Computed values

1. cubic ScKRb₂H₆ (space group Fm3̄m): DFT (PBE) elastic stiffness c44 10.58 GPa, polycrystalline Poisson's ratio ν (Hill average) 0.228, longitudinal wave speed c_L in a polycrystal 3.965 km/s, isotropic aggregate V_S 2.355 km/s, θ_D^el 289.6 K
2. MgCd2ZnSe4 (space group I-4): r2SCAN+D3(BJ) mean high-frequency relative permittivity 5.765, polarization-averaged long-wavelength refractive index 2.401
3. Cu3Au-type Rh₃Hf: r2SCAN+SOC density of states within about 0.4 eV of the Fermi energy 0.851 states/eV per atom
4. cubic AgSe (space group F4̄3m), (110)-oriented surface, 19.0 Å thick: revPBE+D3(BJ) WF 5.77 eV
5. triclinic Al₁₀GaInN₆P₆ (space group P1): DFT (PBEsol) formation energy from the elements -0.63 eV atom⁻¹
6. tetragonal ordered Sn₀.₅Ge₀.₅S₂ (space group I4₁/a), two-dimensional (2D) nanosheet, 3-layer stack: r2SCAN+D3(BJ) cleaving energy 0.30 J m⁻²
7. trigonal Zn₃SeTe₂ (space group P3m1), (112̄0)-oriented surface, 6.4 Å thick: DFT (r2SCAN) mean nearest-neighbour distance 2.503 Å, extent of the slab's atomic coordinates along the surface normal 4.711 Å, minimum nearest-neighbour distance 2.385 Å
8. rhombohedral zinc germanium dinitride (ZnGeN₂) (space group R3m), (112̄0)-oriented surface, 8.1 Å thick: BLYP electron affinity χ 4.78 eV